First-principles data

ordered SnS0.25Te0.75 (R-3m); r2SCAN; a-axis length: 4.409 angstrom; unit-cell parameter c: 42.98 angstrom; calculated density: 6.125 g/cm^3; mean NN distance: 3.089 angstrom; min. S–1NN distance: 2.958 angstrom; d_max from S to its first coordination shell: 2.958 angstrom
HfTiGe2O8 (Cmmm); r2SCAN; a-axis length: 6.435 angstrom; lattice parameter b: 6.541 angstrom; unit-cell parameter c: 5.939 angstrom; calculated density: 6.638 g/cm^3; mean NN distance: 1.921 angstrom
La3LuO6 (P3m1), at 15 GPa; HSE06; a-axis length: 3.776 angstrom; unit-cell parameter c: 11.33 angstrom; calculated density: 8.163 g/cm^3; mean NN distance: 2.295 angstrom; min. Lu–1NN distance: 2.112 angstrom; d_max from Lu to its first coordination shell: 2.220 angstrom
YFI2 (P63/mmc), -3% biaxial strain in the (11-20) plane; HSE06+D3; a-axis length: 4.000 angstrom; unit-cell parameter c: 15.47 angstrom; calculated density: 5.481 g/cm^3; mean NN distance: 2.702 angstrom; min. F–1NN distance: 2.277 angstrom; d_max from F to its first coordination shell: 2.365 angstrom
Ag3PO4 (R3c); r2SCAN; a-axis length: 8.510 angstrom; unit-cell parameter c: 10.46 angstrom; calculated density: 6.359 g/cm^3; mean NN distance: 1.810 angstrom [experiment: Ag3PO4 (cubic, P-43n): density 6.37 g/cm³ (298 K)]
ScAl2N3 (I-4m2); r2SCAN; a-axis length: 3.202 angstrom; unit-cell parameter c: 13.70 angstrom; calculated density: 3.333 g/cm^3; mean NN distance: 1.942 angstrom; min. Sc–1NN distance: 2.075 angstrom; d_max from Sc to its first coordination shell: 2.075 angstrom
BaBeSiO4 (Cm); r2SCAN; a-axis length: 8.803 angstrom; lattice parameter b: 5.241 angstrom; unit-cell parameter c: 5.024 angstrom; calculated density: 4.139 g/cm^3; mean NN distance: 1.771 angstrom; β angle of the conventional unit cell: 124.4 °
post-perovskite CaSnO3, -1% uniaxial strain along [100]; r2SCAN; a-axis length: 3.093 angstrom; lattice parameter b: 10.38 angstrom; unit-cell parameter c: 7.540 angstrom; calculated density: 5.677 g/cm^3; mean NN distance: 2.121 angstrom; min. Sn–1NN distance: 2.051 angstrom [experiment: unstrained CaSnO3 (perovskite type, Pnma): density 5.572 g/cm³ (X-ray cell volume)]
BaSrAgBi (F-43m), at 2 GPa; r2SCAN; a-axis length: 8.082 angstrom; calculated density: 6.817 g/cm^3; mean NN distance: 3.500 angstrom; min. Ba–1NN distance: 3.500 angstrom; d_max from Ba to its first coordination shell: 3.500 angstrom; relative volume change: -5.444 %
ordered W1.5Mo1.5Al (Pmm2); r2SCAN; a-axis length: 4.924 angstrom; lattice parameter b: 4.991 angstrom; unit-cell parameter c: 4.960 angstrom; calculated density: 12.17 g/cm^3; mean NN distance: 2.547 angstrom
Cs2PbCl3I (I4mm); r2SCAN; a-axis length: 5.679 angstrom; unit-cell parameter c: 18.41 angstrom; calculated density: 3.951 g/cm^3; mean NN distance: 3.117 angstrom
Sr2Au3Ge (R-3m), -0.75% biaxial strain in the (0001) plane; r2SCAN; a-axis length: 5.800 angstrom; unit-cell parameter c: 13.89 angstrom; calculated density: 10.32 g/cm^3; mean NN distance: 3.015 angstrom; min. Au–1NN distance: 2.858 angstrom; d_max from Au to its first coordination shell: 3.390 angstrom